{"formula": "Ba2Sb2Te5", "sg": "P2_1", "case": "(001) face", "xc": "r²SCAN", "surface energy [J/m²]": 0.27}
{"formula": "AuNbSbTe4", "sg": "Cmc2_1", "xc": "r2SCAN+rVV10", "density [g/cm³]": 7.59, "energy above competing phases [meV/atom]": 44, "cohesive energy [eV/atom]": 3.60, "states at Fermi level [per eV per atom]": 0.23}
{"formula": "Au3Bi2Cs3", "sg": "P2_1/m", "case": "(10-1) face", "xc": "r²SCAN", "ionization potential [eV]": 2.37}
{"formula": "CaFe8In4O24V2", "sg": "C2", "xc": "r2SCAN+U", "bulk modulus [GPa]": 101}
{"formula": "Bi2Hf2Si3", "sg": "Cmcm", "xc": "r2SCAN+rVV10", "volume [Å³ per atom]": 20.6}
{"formula": "B2GaPt2", "sg": "P2_1", "xc": "r²SCAN", "density [g/cm³]": 13.04, "energy above competing phases [meV/atom]": 92, "cohesive energy [eV/atom]": 5.60, "states at Fermi level [per eV per atom]": 0.18}
{"formula": "MoN5Sc3", "sg": "R-3m", "xc": "r²SCAN", "density [g/cm³]": 4.41, "energy above competing phases [meV/atom]": 111, "cohesive energy [eV/atom]": 6.12}
{"formula": "Cu2ZnGeS4", "sg": "Pc", "xc": "r²SCAN", "volume [Å³ per atom]": 18.6}
{"formula": "As2BMnO8", "sg": "C2", "xc": "HSE", "formation energy [eV per atom]": -1.58}
{"formula": "BiO5SiTi", "sg": "Pna2_1", "case": "nonmagnetic calculation", "xc": "r2SCAN+U+rVV10", "volume [Å³ per atom]": 13.7}
{"formula": "MgO5SbSc", "sg": "P2_1/c", "xc": "r2SCAN+rVV10", "calculated least direct gap [eV]": 3.04}
{"formula": "CdNi2Pb", "sg": "Fm-3m", "xc": "r2SCAN+rVV10", "net magnetic moment [μB per atom]": 0.00}
{"formula": "Ba2CuN3Zr", "sg": "Pmma", "xc": "r²SCAN", "volume [Å³ per atom]": 20.2}
{"formula": "Co2Ga5Li2Rh2", "sg": "Cmcm", "xc": "r²SCAN", "calculated band gap [eV]": 0.00}
{"formula": "Mg3Ga2O4", "sg": "P21/m", "xc": "r²SCAN", "calculated band gap [eV]": 0.00}
{"formula": "Mo7C2", "sg": "P21/c", "xc": "r²SCAN", "density [g/cm³]": 9.48, "energy above competing phases [meV/atom]": 50, "cohesive energy [eV/atom]": 6.11, "states at Fermi level [per eV per atom]": 0.55}
{"formula": "Tl(OH)3", "sg": "R-3", "xc": "HSE", "calculated least direct gap [eV]": 2.36, "calculated band gap with spin-orbit coupling [eV]": 2.16}
{"formula": "FeK4Te3", "sg": "P2_1/m", "xc": "r²SCAN", "net magnetic moment [μB per atom]": 0.00}
{"formula": "Fe4Ru3Pd", "sg": "P-6m2", "case": "(11-20) surface", "xc": "r²SCAN", "surface energy [J/m²]": 2.31}
{"formula": "Bi2Sc4Se9", "sg": "C2/m", "xc": "r2SCAN+rVV10", "calculated least direct gap [eV]": 1.32}
{"formula": "NbMnBe2", "sg": "R-3m", "xc": "r²SCAN", "formation energy [eV per atom]": -0.10}
{"formula": "AsFeTi", "sg": "Pnma", "xc": "r²SCAN", "formation energy [eV per atom]": -0.67}
{"formula": "IrMn2", "sg": "Cmcm", "xc": "r²SCAN", "bulk modulus [GPa]": 157}
{"formula": "Co2Ti3N3", "sg": "I4/mmm", "xc": "r²SCAN", "formation energy [eV per atom]": -1.39}